First-principles data

At the r2SCAN+rVV10 level, In3 Mg1 Ni2 Sc4 (Amm2, orthorhombic) shows a formation energy per atom of -0.37 eV/atom. At the r2SCAN+D3(BJ) level, Sc5N4 (R-3m) (remark: without LO-TO splitting) shows a highest phonon wavenumber at q = 0 (without LO–TO splitting) of 616 cm^-1. At the DFT (r2SCAN) level, Cu1 Ru2 Ta1 (I-4m2, tetragonal) shows a resistivity–mean free path product in the basal plane of 9.032 10⁻¹⁶ Ω m² and a ρλ product along [001] of 11.19 10⁻¹⁶ Ω m². At the EAM (force field) level, tetrataenite (NiFe) (+1.2% shear strain between [001] and [100]) (remark: without LO-TO splitting) shows a highest phonon wavenumber at q = 0 (without LO–TO splitting) of 298 cm^-1. According to SevenNet-l3i5 (machine-learned potential), Pb5S3Se2 (R-3m) has a volume per atom of 28.3 A^3/atom. According to DFT (r2SCAN), Be1 Br1 Cl3 Cu2 (Cm, monoclinic) (-2.4% biaxial strain in the (010) plane, other dimensions held) has an E(ε) − E(0) of 6.134 meV atom⁻¹ and a ⟨σ_∥⟩ (tension positive) of -2.044 GPa. According to PET-MAD-S 1.6 (machine-learned potential), Cs2ZnF4 (I4/mmm) has a stiffness matrix element C44 of 9.50 GPa, a Poisson's ratio (Hill) of 0.309, a polycrystalline longitudinal elastic wave velocity v_l of 3.339 km s⁻¹, a polycrystalline transverse sound velocity of 1.755 km s⁻¹ and a Debye temperature from elastic constants of 219.6 K. According to optB88-vdW, Mo1 Ni2 (Cmcm, orthorhombic) has a volume per atom of 12.3 A^3/atom.